DFT results

At the PET-MAD-S 1.6 (machine-learned potential) level, a neutral Sb-site vacancy (V_Sb) in tetragonal GaSb in I-4m2 (in-plane strain: +3% biaxial, plane: (001), cell size: 32 atoms, μ_Ga at the Ga-rich limit) shows a ΔEf of 3.08 eV.